DFT results

Crystal; Space group; Method; Remark; Energy of mixing from SbI3Cl8 and SbI3F8 in the P-1 structure [meV/atom]
SbI3Cl3F5; P1; SevenNet-0+D3(BJ) (machine-learned potential); doubtful: the cell and its end members may not have kept one structure; 55.96
triclinic SbI3Cl5F3; P1; SevenNet-l3i5 (machine-learned potential); doubtful: it includes the strain energy of another functional's geometry; 14.44